## CdSbS2Br [C2/m]
a photodiode's simulation (drift-diffusion, with HSE06's gap and carriers and r2SCAN+rVV10's spectrum) results
η × f_3dB: 0.00 GHz

## YRbO2 [R-3m]
DFT (r2SCAN) results
LTC in the direction of easiest heat flow at room temperature from the phonon Boltzmann equation at the r2SCAN level: 9.15 W m⁻¹ K⁻¹
r2SCAN gain in phonon thermal conductivity at room temperature with all elements monoisotopic: 0.73 %

## ordered Bi2Te1.5Se1.5 [R3m]
phonons at Γ and the response to a field (r2SCAN+D4) results
static dielectric constant ε_s (AMSET input): 62.6
effective polar phonon frequency in energy units: 18 meV

## AgCd2GaS4 [I-42m]
hybrid DFT (HSE06) results
magnetic moment per atom: 0.00 μ_B/atom